Computed values

Calculations on P on In's site in In7GaP8 (F-43m) (site 4a at 0 0 0) with r2SCAN+rVV10 with HSE06 band edges (remark: further charges may be stable) yield an emission FWHM at 300 K for hole capture in charge state +1 of 0.26 eV.
Calculations on a random alloy of In2V0.75Ti0.25O5 (Pna21) with r2SCAN+U yield an E_f of -2.21 eV per atom.
With HSE06, we obtain for the (110) surface of SrAu2O4 (I41/a) (ending in half a plane of Au over O, from the bulk band edges) an electron affinity (EA) of 4.20 eV.
With r2SCAN with HSE06 band edges, we obtain for a missing O atom (v_O) in Ba8Al10O5(BO3)12 (No. 2) (site 2i at 0.32 0.29 0.09) an E_ZPL (hole capture, initial charge +1) of 3.18 eV, a Franck-Condon shift dFC for capture of a hole by a center of charge +1 of 2.68 eV, an average phonon energy for hole capture in charge state +1 of 73 meV, a lower bound to the Huang-Rhys S factor for hole capture at a centre in charge state +1 of 36.8 and a ΔEb (classical, nonradiative hole capture, q = +1) of 0.02 eV.
With HSE06, we obtain for the LaCu2O4(2 1 1) surface (No. 88) (Cu termination above O, from the bulk band edges) an IP of 5.16 eV.
With r2SCAN with HSE06 band edges, we obtain for Mg on the Li site (Mg_Li) in LiHo3Ge2O8F2 (No. 15) (in the growth that favours it most) a formation energy ΔEf with the Fermi level at the center of the bandgap of -0.28 eV.
With HSE06, we obtain for TlF (P4/nmm) a calculated electronic band gap of a single layer of 4.49 eV.
Calculations on the (011) surface of SrCu2Ga5 (Immm) (ending in half a plane of Sr over Ga) with r²SCAN yield an isotropic surface stress f (tensile positive) of 1.2 N/m.